rhombohedral Hf₃Si₃N₈ [R3], +3.38% [0001]/[1-100] shear strain / revPBE (remark: doubtful: the k-points may have missed a band edge, or a crossing of bands) / CBM effective mass: 1.05 m0